ZnGeSbP (space group P2221) / r2SCAN+rVV10 / magnetic moment: 0.00 μB per atom
ThNiH4 (space group F-43m) / DFT (r2SCAN) / atomic volume: 9.8 Å³/atom
Nb4RuSb4 (space group I4/m) / DFT (PBEsol) / atomic volume: 20.6 Å³/atom
ordered BiBr0.5Cl3.5 (space group P1) / r2SCAN+rVV10 / magnetic moment: 0.00 μB per atom